formula  case  method  remark  result
a-Si3N4 with 4.3 NH2/nm² and 4.3 NH/nm²  reaction N-H* + Ru(PhEt)(Et-chd) → N-Ru(Et-chd)(PhEt·H)* (Ru(PhEt)(Et-chd) = (1-ethyl-1,4-cyclohexadiene)(ethylbenzene)ruthenium) at a full inhibitor layer of acetylacetone (enol) (bound by Hacac + NH2* → C5H7O2* + NH3; 3.4 per nm²), 1.16 nm² cell, gas at 10 Pa  transition-state theory on rev-vdW-DF2//r2SCAN+rVV10  not checked against measurements; crowded by its periodic images; from a constrained structure, not a true saddle; its edge-sharing tetrahedra may be unusually reactive; one patch of a glass that a learned potential made; the final products' energy is unknown; the slab has a lower form; with estimated vibrations  log10 of the net rate per site in s⁻¹ at 150 °C, for this reaction in the absence of competing ones -90.6; log10 of the net rate per site in s⁻¹ at 250 °C, for this reaction in the absence of competing ones -73.8; log10 of the net rate per site in s⁻¹ at 350 °C, for this reaction in the absence of competing ones -62.3
N_O in a-InGaZnO4  at an O site originally bonded to Ga at 1.85 Å, Ga at 1.86 Å, Zn at 2.11 Å, Fermi level at the conduction band minimum, against ½N2 and ½O2  r²SCAN  a learned potential made the glass; not checked against measurements, and a related check on crystals missed; one site in one model  formation energy of the defect in the -1 charge state 3.96 eV
gas-phase reaction ZrCl2(NH2)2 → ZrCl(NH2)2 + Cl  -  a collision-limit estimate on ωB97M-V//PBE0-D3(BJ)  not checked against measurements  upper bound on log10(k∞/s⁻¹) at 200 °C -38.1; upper bound on log10(k∞/s⁻¹) at 300 °C -28.5; upper bound on log10(k∞/s⁻¹) at 400 °C -21.8
gas-phase reaction Sb(OEt)3 + HF → SbF(OEt)2 + EtOH  -  transition-state theory on r2SCAN-D4//PBE0-D3(BJ)  not checked against measurements; the reactants first form a complex; the barrier from the reactants' complex may be much higher  log10 of the rate per molecule in s⁻¹ at a co-reactant partial pressure of 100 Pa and 200 °C 5.1; log10 of the rate per molecule in s⁻¹ at a co-reactant partial pressure of 100 Pa and 300 °C 4.5; log10 of the rate per molecule in s⁻¹ at a co-reactant partial pressure of 100 Pa and 400 °C 4.2